When WPt$_{2}$Cu (P4/mmm) is calculated with EAM (force field), the polycrystalline shear modulus in the Voigt-Reuss-Hill approximation is 47.88 GPa, the Young's modulus E in the Hill approximation is 132.4 GPa, the single-crystal elastic constant C11 is 291.3 GPa, the single-crystal elastic constant C12 is 104.4 GPa, the single-crystal elastic constant C13 is 170.7 GPa and the single-crystal elastic constant C33 is 216.3 GPa. When HgBe$_{3}$STe$_{3}$ (Amm2) is calculated with MACE-MPA-0 (machine-learned potential), the polycrystalline shear modulus in the Voigt-Reuss-Hill approximation is 30.25 GPa, the Young's modulus E in the Hill approximation is 78.13 GPa, the ν$_{H}$ is 0.291, the longitudinal sound speed in the polycrystalline material is 4.273 km s⁻¹, the v$_{t}$ (polycrystal) is 2.319 km s⁻¹ and the elastic-constant Debye temperature T$_{D}$ is 268.2 K. When AuSbSe$_{2}$ (R$\bar{3}$m) is calculated with PET-OMat-S (machine-learned potential), the polycrystalline shear modulus in the Voigt-Reuss-Hill approximation is 5.18 GPa, the Young's modulus E in the Hill approximation is 14.86 GPa, the single-crystal elastic constant C11 is 37.83 GPa, the single-crystal elastic constant C12 is 25.72 GPa, the single-crystal elastic constant C13 is 43.38 GPa and the single-crystal elastic constant C33 is 118.1 GPa. We ran PET-MAD-S 1.6 (machine-learned potential) on ZrTaAlC (Cm) and found that its polycrystalline shear modulus in the Voigt-Reuss-Hill approximation is 90.97 GPa, its Young's modulus E in the Hill approximation is 224.1 GPa, its maximum zone-centre phonon frequency ω$_{max}$ of the modelled cell is 629.9 cm^-1, its energy of mixing ΔE$_{mix}$ (reference states: Zr$_{2}$AlC and Ta$_{2}$AlC, both in space group R3m) is 23.92 meV/atom, its ν$_{H}$ is 0.232 and its longitudinal sound speed in the polycrystalline material is 5.620 km s⁻¹. When ordered Hg$_{0.25}$Cd$_{0.75}$S$_{0.5}$Te$_{0.5}$ (P3m1) is calculated with DFT (PBEsol), the polycrystalline shear modulus in the Voigt-Reuss-Hill approximation is 14.13 GPa, the Young's modulus E in the Hill approximation is 38.60 GPa, the single-crystal elastic constant C11 is 67.85 GPa, the single-crystal elastic constant C12 is 40.02 GPa, the single-crystal elastic constant C13 is 34.29 GPa and the single-crystal elastic constant C33 is 80.51 GPa. We ran PET-OMAD-S (machine-learned potential) on ordered Mg$_{0.5}$Cd$_{0.25}$Zn$_{0.25}$O (R3m) and found that its polycrystalline shear modulus in the Voigt-Reuss-Hill approximation is 80.74 GPa, its Young's modulus E in the Hill approximation is 206.2 GPa, its single-crystal elastic constant C11 is 261.9 GPa, its single-crystal elastic constant C12 is 96.22 GPa, its single-crystal elastic constant C13 is 92.85 GPa and its single-crystal elastic constant C33 is 301.4 GPa. We ran SevenNet-0 (machine-learned potential) on Rb5H4Cl (Immm) and found that its polycrystalline shear modulus in the Voigt-Reuss-Hill approximation is 7.35 GPa, its Young's modulus E in the Hill approximation is 18.64 GPa, its ν$_{H}$ is 0.268, its longitudinal sound speed in the polycrystalline material is 3.042 km s⁻¹, its v$_{t}$ (polycrystal) is 1.712 km s⁻¹ and its elastic-constant Debye temperature T$_{D}$ is 180.7 K. When Nb$_{3}$Ru (Fm$\bar{3}$m) is calculated with PET-OMAD-S (machine-learned potential), the polycrystalline shear modulus in the Voigt-Reuss-Hill approximation is 75.63 GPa, the Young's modulus E in the Hill approximation is 201.6 GPa, the single-crystal elastic constant C11 is 344.1 GPa, the single-crystal elastic constant C12 is 129.0 GPa, the single-crystal elastic constant C44 is 59.57 GPa and the ν$_{H}$ is 0.333. When Rh$_{2}$Cu$_{3}$Al$_{3}$ (P$\bar{6}$2m) is calculated with SevenNet-l3i5 (machine-learned potential), the polycrystalline shear modulus in the Voigt-Reuss-Hill approximation is 37.17 GPa, the Young's modulus E in the Hill approximation is 102.1 GPa, the single-crystal elastic constant C11 is 165.9 GPa, the single-crystal elastic constant C12 is 119.0 GPa, the single-crystal elastic constant C13 is 106.7 GPa and the single-crystal elastic constant C33 is 218.1 GPa. We ran PET-MAD-S 1.6 (machine-learned potential) on ordered MgS$_{0.2}$Se$_{0.2}$Te$_{0.6}$ (R3m) and found that its polycrystalline shear modulus in the Voigt-Reuss-Hill approximation is 15.41 GPa, its Young's modulus E in the Hill approximation is 41.04 GPa, its single-crystal elastic constant C11 is 64.99 GPa, its single-crystal elastic constant C12 is 28.51 GPa, its single-crystal elastic constant C13 is 26.47 GPa and its single-crystal elastic constant C33 is 72.76 GPa. We ran DFT (r2SCAN) on Cu$_{2}$MgSiS$_{4}$ (I$\bar{4}$2m) and found that its polycrystalline shear modulus in the Voigt-Reuss-Hill approximation is 32.61 GPa, its Young's modulus E in the Hill approximation is 86.34 GPa, its single-crystal elastic constant C11 is 114.0 GPa, its single-crystal elastic constant C12 is 72.26 GPa and its single-crystal elastic constant C13 is 66.06 GPa. When MgMn3STe3 (C2) is calculated with PET-OMat-S (machine-learned potential) (remark: doubtful), the polycrystalline shear modulus in the Voigt-Reuss-Hill approximation is 12.89 GPa, the Young's modulus E in the Hill approximation is 34.97 GPa, the ν$_{H}$ is 0.356, the longitudinal sound speed in the polycrystalline material is 3.716 km s⁻¹, the v$_{t}$ (polycrystal) is 1.755 km s⁻¹ and the elastic-constant Debye temperature T$_{D}$ is 189.3 K.